First-principles data

A neutral Ru vacancy in hcp Ru (P63/mmc) (36-atom cell, from the pure elements) was studied in EAM (force field), where its defect formation energy equals 2.2 eV.